At the AM05 level, the (11-20) surface of BaLa2Co (space group P-3m1) (10.1 Å film) shows a work function of 1.56 eV. At the DFT-r2SCAN level, a (100) surface slab of Ba3AuAg3 (≈11-Å-thick layer with the outermost Ag substituted by Cu, indices in the ordered crystal's lattice basis) shows a work function of 2.31 eV. At the DFT-r2SCAN level, the (11-20) face of trigonal CoAu2AgIn (space group P3m1) (6.5 Å thick) (remark: doubtful: the cells may differ in a second way, such as a distortion that only some of them made, so their differences needn't come from the stated change) shows a work function of 4.44 eV. According to PBEsol+D3, the (110) face of tetragonal Al2GeTe (space group I-42d) (6.3 Å thick) (remark: doubtful) has a work function of 4.89 eV.